## Si(001) 2×1 surface, H-terminated away from the reaction site, with one Ga atom in the nearest top-layer site of the same kind not bonded to the reaction site, reaction Ge2H6(g) → GeH3* + GeH3* (dissociative adsorption) at the two atoms of one dimer (bare Si and bare Si), hydrogen-free gallium atom, 2.36 nm² lateral cell
HSE06-D3(BJ)//r2SCAN+rVV10 results
remark: not checked against measurements
energy of adsorption before reaction, with negative values for bound states: -0.85 eV
overall reaction energy, from the separated reactants to the product: -2.91 eV

## H-covered Si(001)-2×1, strained by −1.5% in its plane, reaction SiH4(g) + H* → SiH3* + H2(g) (exchange with a surface group; the molecule's Si atom gives one of its own H atoms to the leaving group, and takes the surface's) at a surface Si atom, 2.29 nm² cell
ωB97M-V//r2SCAN+rVV10 with a CCSD(T) cluster correction results
remark: not checked against measurements
energy of adsorption before reaction, with negative values for bound states: -0.24 eV
reaction energy ΔE, separated reactants → separated products: -0.14 eV
energy of the adsorbed products relative to the separated reactants, before desorption: -0.19 eV
E_des of the gaseous product: 0.05 eV

## (101) surface of α-cristobalite SiO₂ with 4.9 fluorine atoms per square nanometer, etch step (*O)SiF3 + H(g) → *OH + SiF3(g) (H• breaking the last Si-O back bond, from the O side; once the site has reacted with 2 HF), simulation box with 1.63 nm² in-plane area
HSE06-D3(BJ)//r2SCAN+rVV10 with a ωB97M-V cluster correction results
remark: not checked against measurements
energy change on adsorption of the intact reactant (negative if bound): 0.01 eV
overall reaction energy (isolated reactants to isolated products): 1.10 eV
reaction energy before product desorption (relative to isolated reactants): 0.58 eV

## hydrogen-passivated (2×1) reconstruction of the silicon (001) surface, outside the reaction site, reaction GeH4(g) → GeH3* + H* (dissociative adsorption; GeH3 goes to the Ge atom and H to the Si atom) at the two atoms of one dimer (bare Si and bare Ge), slab model with a 2.36 nm² lateral cell
HSE06-D3(BJ)//r2SCAN+rVV10 results
remark: not checked against measurements
energy of adsorption before reaction, with negative values for bound states: -0.47 eV
overall reaction energy, from the separated reactants to the product: -2.35 eV

## H-passivated Ge(001)-(2×1), reaction GeH2(g) + H* → GeH3* (insertion in a surface bond) at a surface Ge atom, slab model with a 2.56 nm² lateral cell
ωB97M-V//r2SCAN+rVV10 results
remark: not checked against measurements
energy of adsorption before reaction, with negative values for bound states: -0.85 eV
overall reaction energy, from the separated reactants to the product: -2.15 eV

## amorphous HfO₂ (6.7 F nm⁻²), ligand transfer F* + Si(CH3)4 → CH3* + SiF(CH3)3, which hands CH3 to a top Hf atom (originally bonded to 5 F and 1 O), periodic surface cell, 1.19 nm² in area
rev-vdW-DF2//r2SCAN+rVV10 results
remark: not checked against measurements; one patch of a glass that a learned potential made; the surface is metastable, as it has a lower form
energy of adsorption before the reaction step (negative if bound): -0.52 eV
overall reaction energy, separated reactants to separated products: 0.68 eV
ΔE from separated reactants to adsorbed products, prior to desorption: 0.43 eV
desorption energy (E_des) of the gas-phase product: 0.26 eV

## amorphous Al₂O₃ (7.2 F nm⁻²), ligand transfer F* + Hacac → acac* + HF, which hands acac to a top Al atom (originally bonded to 2 O and 2 F), periodic surface cell, 1.11 nm² in area
HSE06-D3(BJ)//r2SCAN+rVV10 results
remark: not checked against measurements; one patch of a glass that a learned potential made; the surface is metastable, as it has a lower form
energy of adsorption before the reaction step (negative if bound): -1.71 eV
overall reaction energy, separated reactants to separated products: -0.62 eV
ΔE from separated reactants to adsorbed products, prior to desorption: -0.45 eV
desorption energy (E_des) of the gas-phase product: -0.17 eV
reaction energy from the separated reactants to the separated products, in the surface's lowest form found: -0.76 eV

## NH₂/NH-terminated β-Si₃N₄(0001) (6.0 NH₂ nm⁻², 6.0 NH nm⁻²), reaction N-H* + SiMe3Cl → N-SiMe3* + HCl (first ligand exchange), slab model with a 1.50 nm² lateral cell
RPBE//r2SCAN+rVV10 results
remark: not checked against measurements
energy of adsorption before reaction, with negative values for bound states: 0.16 eV
reaction energy ΔE, separated reactants → separated products: 0.99 eV
energy of the adsorbed products relative to the separated reactants, before desorption: 1.09 eV
E_des of the gaseous product: -0.09 eV